Computed values

formula	symmetry	system	functional	remark	result	expt.
Ga2SbNAs2	P3m1	on the lattice of Ga2AlNAs2	r²SCAN	-	mean distance to the nearest neighbour 2.211 Å	-
Ag2Au2Sn	P3m1, no. 156	using the In2Au2Sn cell parameters	MS0	-	computed band gap 0.00 eV	-
rock salt MgSe	Fm-3m, no. 225	under 2 GPa	B3PW91	-	computed band gap 3.14 eV	MgSe (zinc blende, F-43m) at ambient pressure: band gap 4.05 eV (300 K)
Sb3AsP12	R3m	-	LDA	-	density of states within about 0.4 eV of the Fermi level 0.209 states/eV per atom	-
LiNaPb2Cl6	R3, no. 146	ordered, space group R3, 25% unlike pairs	r²SCAN	-	lattice constant a 7.126 Å; lattice constant c 18.53 Å; density 4.016 g/cm³; mean distance to the nearest neighbour 2.695 Å	-
CuOF	C2/m, no. 12	using the AgOF cell parameters	r²SCAN	-	net magnetic moment 0.33 μB/atom	-
WIrCoCu	F-43m, no. 216	under 2 GPa	LDA	-	density of states within about 0.2 eV of the Fermi level 0.752 states/eV per atom; mean Fermi velocity 2.438 10⁵ m/s; spin polarisation near the Fermi level 21.56 %; largest spin moment on one atom 0.788 μB	-
KRuBi2O6	R3, no. 146	-3.6% isotropic strain within the (0001) plane	r²SCAN	-	net magnetic moment 0.26 μB/atom	-
Ag4CdHgSn2S4Se4	P1, no. 1	under 2 GPa	PET-MAD-S 1.6+D3(BJ) (machine-learned potential)	-	volume 24.5 Å³/atom	-
SnGe5S2Se4	C2/m	-	r²SCAN	-	computed band gap 0.00 eV	-
Cs2Fe3SnF12	R-3m	-	PBE+U	-	largest spin moment on one atom 3.790 μB	-
TaPd6Zn	P4/mmm, no. 123	under 6 GPa	r²SCAN+SOC	-	volume 14.5 Å³/atom	-
InGaAl3Sb5	R3m, no. 160	ordered, space group R3m, 14% unlike pairs	PET-MAD-S 1.6 (machine-learned potential)	-	volume 30.5 Å³/atom	-
K4RuO4	C2/m, no. 12	-	GGA-PBEsol	-	formation energy -1.30 eV/atom	-
tetragonal SrHfO3	-	-	MACE-MPA-0 (machine-learned potential)	-	formation energy -3.55 eV/atom	SrHfO3 (Pnma): formation enthalpy -426.26 kcal/mol (298 K)
Rh2SiAs	Pmc21, no. 26	-	HSE	-	formation energy -0.91 eV/atom	-
TiSn2S3Se3	R3, no. 146	-	PBEsol0	-	computed smallest direct gap 1.907 eV	-
HgMg4S5	I-4	-	GGA-PBEsol	-	hole mass (harmonic mean over directions) 0.630 m_e	-
MgCo2BiO6	R3, no. 146	-3% isotropic strain within the (0001) plane	PET-OMAD-S (machine-learned potential)	-	volume 9.7 Å³/atom	-
C10H12Cl2AgN4O2	P-1, no. 2	-	optB86b-vdW	doubtful: the average over energy may be far from the value at the Fermi level itself, and can even change the other way	density of states within about 0.4 eV of the Fermi level 0.088 states/eV per atom	-
Y2Rh6Al3B	P-6m2, no. 187	-	MACE-MPA-0 (machine-learned potential)	without LO-TO splitting	highest zone-center phonon frequency 458 cm-1	-
Ni7Sn	Fm-3m, no. 225	under 3 GPa	SOGGA	-	density of states within about 0.2 eV of the Fermi level 1.395 states/eV per atom; spin polarisation near the Fermi level -60.20 %; largest spin moment on one atom 0.563 μB	-
anatase TiO2	I41/amd, no. 141	-	GGA-PBEsol	-	lowest optical phonon at the zone centre (negative if imaginary) 139.6 cm⁻¹; mean electronic relative permittivity 6.716; long-wavelength refractive index (mean over directions) 2.591; birefringence (extraordinary less ordinary index) -0.113	electronic permittivity 6.25 (anatase, at 600 nm), refractive index 2.55 (anatase, in air), size of the birefringence 0.073 (anatase, at 589 nm, uniaxial negative)
Ga3PNSb	P3m1, no. 156	-	GGA-PBEsol	doubtful	density of states within about 0.2 eV of the Fermi level 0.178 states/eV per atom	-